Computed values

TiSi in Pnma, Tiᵢ, having pushed one Si off its site; RPBE (remark: it's magnetic in only some functionals); local magnetic moment of the Ti defect atom along the cell's 0.00 μB
amorphous HfO₂ surface with an OH density of 6.7 nm⁻², reaction [C2H5O]* + MoCl5 → Cl* + [C2H5O]MoCl4 at a full inhibitor layer of ethanol (bound by EtOH + OH* → C2H5O* + H2O; 5.9 per nm²), 1.19 nm² cell, gas at 10 Pa; transition-state theory on optB88-vdW//r²SCAN+rVV10 (remark: not checked against measurements; an unconfirmed saddle; one patch of a glass that a learned potential made; with estimated vibrations); log10 of the net rate per site in s⁻¹, ignoring competing reactions (250 °C) -5.9; log10 of the net rate per site in s⁻¹, ignoring competing reactions (400 °C) -5.0; log10 of the net rate per site in s⁻¹, ignoring competing reactions (550 °C) -4.4
one Cr adatom on freestanding intact graphene with the in-plane lattice expanded by 4% biaxially; rev-vdW-DF2 on r²SCAN+rVV10 geometries (remark: not checked against measurements; assumes that the spin changes freely); barrier to pass through the sheet from where it lands 5.72 eV
outward diffusion of H at the Si-terminated tetragonal WSi2(112) surface, the most weakly bound atom of an adsorbed layer of 9.7 H atoms/nm² (8 per cell), with the others left on the surface, from its most stable site up to 2.15 Å deep to that on the surface, no tunneling; r²SCAN+rVV10 + harmonic transition-state theory on rescaled rev-vdW-DF2 geometries and vibrations (remark: not checked against measurements); log10 of the rate constant in s⁻¹ (200 °C) 8.0; log10 of the rate constant in s⁻¹ (300 °C) 8.9; log10 of the rate constant in s⁻¹ (400 °C) 9.5
bare C54-TiSi₂(001) slab, reaction Ru(tmm)(CO)3 → Ru(tmm)(CO)2* + CO* (Ru(tmm)(CO)3 = tricarbonyl(trimethylenemethane)ruthenium) at a full inhibitor layer of 3-hexyne (bound by hexyne → C6H9* + H*; 2.6 per nm²), less one molecule per cell,, 1.57 nm² cell, gas at 10 Pa; transition-state theory on optB88-vdW//r²SCAN+rVV10 (remark: not checked against measurements; the slab has a lower form; with estimated vibrations); log10 of the forward rate per site in s⁻¹, ignoring the reverse reaction (250 °C) 4.2
SiO2 on the polar faces of 4H-SiC (model 4), C atom (bonded to 3 Si at 1.88 Å; 0.0 Å from the defect's centre; 0.4 Å into the amorphous SiO2 from the interface at the Si face (0001) of 4H-SiC) at a C dangling bond (backed by three Si, a C adatom on the hollow site) (charge -1; 0.4 Å into the amorphous SiO2 from the interface at the Si face (0001) of 4H-SiC) in a stack; HSE06 ΔSCF (remark: atoms' shifts narrowly missed their lab check; one small model of the interface); core-level C 1s binding-energy shift (relative to the same atom without the defect) -1.98 eV
amorphous Si3N4 with 4.3 NH2 and 4.3 NH per nm², reaction [C2H3O2]* + Hf(OiPr)4 → OiPr* + [C2H3O2]Hf(OiPr)3 (Hf(OiPr)4 = tetraisopropoxohafnium) at a full inhibitor layer of acetic acid (bound by AcOH + NH2* → C2H3O2* + NH3; 4.3 per nm²), less one molecule per cell,, 1.16 nm² cell; r²SCAN+rVV10 (remark: not checked against measurements; from a constrained structure, not a true saddle; its edge-sharing tetrahedra may be unusually reactive; one patch of a glass that a learned potential made; the slab has a lower form); transition-state energy (relative to the separated reactants) 0.60 eV
Al₃Sc in Pm3̄m, vacancy-mediated gallium diffusion, on Al's site, paired with a vacancy of Al, rich limits set by the pure elements or spontaneous vacancies, ignoring other compounds; optB86b-vdW on r²SCAN geometries (remark: the same calculation in r2SCAN missed its lab check; diffusion in real samples may be far faster); activation energy of diffusion with equilibrium vacancies (Al-rich) 2.37 eV; activation energy of diffusion with equilibrium vacancies (Sc-rich) 1.73 eV
wz-AlN with B on 25% of all cation sites, added plane by plane to adjacent (0001) layers, stress-free, Al36B12N48 cell; DFT (r2SCAN) (remark: not checked against measurements); lattice constant a 3.096 Å; lattice constant c 4.727 Å
a-InGaZnO₄, reaction Zn-O + HF → Zn-F + H-O of one molecule with one Zn-O bond, at one 2 Å bond picked for a low transition state, with the attacked Zn bonded to 4 O, and the leaving O to 1 Ga, 2 Zn and 1 In at angles of 111°, 120° and 122° to the bond, before the molecule comes; r²SCAN+rVV10 (remark: a learned potential made the glass); Bader charge of the attacked Zn 1.29 e; Bader charge of the leaving O -1.28 e
the gas-phase dissociation Rh(SiH3) → Rh + SiH3; r²SCAN-D4//ωB97X-D3(BJ) (remark: not checked against measurements; a ground state's spin is unsure; an atom's spin-orbit lowering may be too small); bond dissociation energy at 0 K 2.86 eV
transition state of the gas-phase ligand exchange MoO2I2 + SiH3N(CH3)2 → MoO2(N(CH3)2)I + SiH3I, singlet path; ωB97X-D3(BJ); magnitude of the imaginary frequency 92 cm-1; total Hirshfeld charge on the first reactant's atoms 0.00 e
splitting of SiH₃SiH* into SiH₃* and SiH* on the NiSi₂(111) surface with silicon as the outermost layer; RPBE//rev-vdW-DF2 (remark: not checked against measurements); reaction energy (each species adsorbed separately) -0.22 eV
Ir(111), with a quarter layer of O in fcc hollows (2×2), surface Ir atom (bonded to 9 Ir, and to Al of the adsorbate; 1.3 Å below the adsorbate-free surface's top heavy atom) beside reacted AlMe2Cl (split into CH3AlCl (on Ir and O) and CH3 (on O)), coverage 0.98 per nm²; RPBE ΔSCF on r²SCAN+rVV10 geometries (remark: its lab check passed, but had no case like this; other products may be lower); core-level Ir 4f7/2 binding energy (from the Fermi level, calibrated to one measured line) 60.43 eV; core-level Ir 4f7/2 binding-energy shift (relative to the substrate's own line) -0.38 eV
α-cristobalite SiO₂(101) with a single-silanol density of 4.9 nm⁻², band of the rock of CH3 bonded to N (mixed with the antisymmetric N-C stretch of CH3 bonded to N; the 4th highest in wavenumber of 4 such; one mode per cell) at the reacting site after the step O-H* + SiMe2(NMe2)2 → O-SiMe2(NMe2)* + HNMe2, 1.6 nm² cell; r²SCAN+rVV10 (remark: such values missed their lab check in r2SCAN+rVV10; the product may have lower forms); harmonic wavenumber 1073 cm-1; harmonic wavenumber with D in place of H 828 cm-1
GaAs in F4̄3m, in tension along [111], other stresses relaxed; DFT (r2SCAN); Young's modulus (at small strain) 140 GPa
TiGe₂ in Fddd, 1/2[11̄0](001) slip, between atomic planes 2.19 Å apart, axes b < a < c; PBEsol on r²SCAN geometries (remark: not checked against measurements); unstable stacking fault energy (also relaxed sideways) 1147 mJ/m²
ion-pair production in the gas phase (e + PH₂Cl → PHCl⁺ + H⁻ + e); B2GP-PLYP-D3(BJ)//ωB97X-D3(BJ) (remark: not checked against measurements); thermochemical threshold energy at 0 K 11.73 eV
surface step MoO₂Cl₂* + SiH₃* → MoO₂Cl* + SiH₃Cl* on the silicon-terminated (110) face of Mo₅Si₃; rev-vdW-DF2; Mo-Cl distance in the transition state (breaking bond) 2.59 Å; Cl-Si distance in the transition state (forming bond) 2.56 Å; magnitude of the transition state's imaginary frequency (rigid slab) 66 cm-1; net Bader charge on the adsorbate in the transition state -2.07 e; zero-point correction to the forward barrier -0.06 eV
adsorbed SiClI₃ on Si-terminated tetragonal MoSi₂(112); r²SCAN+rVV10//rev-vdW-DF2 (remark: the same calculation in rev-vdW-DF2 missed its lab check on binding energies; an adsorbate has partly split); harmonic free energy of adsorption at 10 Pa (200 °C) -0.62 eV; harmonic free energy of adsorption at 10 Pa (300 °C) -0.37 eV; harmonic free energy of adsorption at 10 Pa (400 °C) -0.12 eV
YPd₂O₄ in I4₁/a, r2SCAN structure; hybrid DFT (HSE06); product ρλ of resistivity and mean free path (constant mean free path, along a) 18.9 ×10⁻¹⁶ Ω m²; product ρλ of resistivity and mean free path (constant mean free path, along c) 4340 ×10⁻¹⁶ Ω m²; product ρλ of resistivity and mean free path (constant mean free path, from the conductivity's mean over directions) 28.3 ×10⁻¹⁶ Ω m²
adsorbed WO₂Cl on W(110); RPBE//rev-vdW-DF2 (remark: the same calculation in rev-vdW-DF2 missed its lab check on binding energies); harmonic free energy of adsorption at 10 Pa (200 °C) -2.46 eV; harmonic free energy of adsorption at 10 Pa (300 °C) -2.16 eV; harmonic free energy of adsorption at 10 Pa (400 °C) -1.87 eV
formation of cyclo[C(CH₂CH₃)CH₂CH₂CH₂CH₂CH]* and H* from cyclo[C(CH₂CH₃)CH₂CH₂CH₂CH₂CH₂]* on the Mo(111) facet; rev-vdW-DF2 (remark: this method missed its lab check); activation barrier from the adsorbed reactant 0.26 eV
alpha-Al2O3 in R-3c, vacancy of Al next to interstitial H, in its lowest form at each charge; hybrid DFT (HSE06) (remark: the supercell may bias an open shell's anisotropy; not checked against measurements); slope of the formation energy with tensile biaxial strain in the (001) plane (charge -1, Fermi level at the valence band top) -134 meV/%; slope of the formation energy with tensile strain under uniaxial stress along [100] (charge -1, Fermi level at the valence band top, minimum over orientations) -56 meV/%; slope of the formation energy with tensile strain under uniaxial stress along [100] (charge -1, Fermi level at the valence band top, maximum over orientations) -33 meV/%
amorphous InGaZnO_x (In/Ga/Zn molar ratio 2/3/1), O atom (bonded to 1 In, 1 Ga and 2 Zn; 2.56 Å from the defect) at an O vacancy (charge 0; the missing O was bonded to 1 In and 2 Ga; nearest metals Ga at 1.4 Å, Ga at 1.7 Å, In at 2.3 Å, Ga at 3.5 Å and Zn at 3.6 Å); HSE06 on r²SCAN geometries (remark: such values missed their lab check; a learned potential made the glass); quadrupole coupling C_Q of ¹⁷O 3.35 MHz
amorphous InGaZnO_x (In/Ga/Zn molar ratio 3/1/2), O atom (bonded to 2 In and 2 Zn at 1.94 to 2.10 Å), defect-free, quenched sample 1; r²SCAN with semicore states (remark: such values missed their lab check; a learned potential made the glass; the sign means little, as η is near 1); quadrupole coupling C_Q of ¹⁷O -2.22 MHz
(101̄0) surface of AlN with one OH group bound to each outermost aluminum atom and one hydrogen atom to each outermost nitrogen atom, surface Al atom (bonded to 4 N; 2.6 Å below the surface's top heavy atom; one of 6 alike); HSE06 ΔSCF on r²SCAN+rVV10 geometries (remark: its lab check passed, but had no case like this; the surface is metastable, as it has a lower form); core-level Al 2p3/2 binding-energy shift (relative to the substrate's own line) 0.19 eV
m-ZrO₂, Hg(Zr), net spin 1 μB at charge -1 and 0 μB at charge -2; HISS (remark: one charge is never the lowest (negative U); this method missed its lab check); transition level above valence band (-1/-2) 1.78 eV; transition level below conduction band (-1/-2) 4.35 eV
hexagonal La₂O₃ in P3̄m1, Mn(La), net spin 4 μB at charge 0 and 5 μB at charge -1; HISS (remark: a lower electronic state was found; the carrier changes its orbital on the way; one vibration describes it poorly; such barriers missed their lab check, and real ones can be far lower); classical capture barrier from the configuration-coordinate curves (electron capture at charge 0) 0.09 eV; Marcus capture barrier (electron capture at charge 0) 0.09 eV
La-doped t-ZrO₂ (P42/nmc, 6.25% cation substitution, 1.56% of O sites vacant for charge compensation, dopants filling successive cation planes normal to the polar-phase c axis), stress-free, Zr30La2O63 cell; DFT (PBEsol) (remark: the same calculation in r2SCAN+rVV10 missed its lab check); energy relative to the polar Pca21 phase -3.8 meV per formula unit
amorphous InGaZnO_x (In/Ga/Zn molar ratio 2/1/1), In atom (bonded to 6 O; to 5 O without the defect; 3.74 Å from the defect) at interstitial H (charge -1; as H on metal; nearest metals Zn at 1.7 Å, In at 1.9 Å, In at 2.6 Å, Zn at 2.7 Å and In at 3.0 Å); DFT (r2SCAN) (remark: such values missed their lab check, which had only other elements; a learned potential made the glass; usually not the lowest form at this charge); quadrupole coupling C_Q of ¹¹⁵In -208 MHz; field-gradient asymmetry η 0.69
adsorbed CH₃CH₂CH₂CH on Rh(211); r²SCAN+rVV10//rev-vdW-DF2 (remark: the same calculation in rev-vdW-DF2 missed its lab check; the slab's lower magnetic state isn't used); formation energy (against CH4(g) and H2(g)) 2.17 eV